Simulation summary

Pb4Te3Se, sheet
functional: GFN1-xTB (tight binding)
remark: doubtful: the cell and its end members may not have kept one structure
E_mix (reference: PbSe and PbTe sheets of the same type): 21.65 meV per atom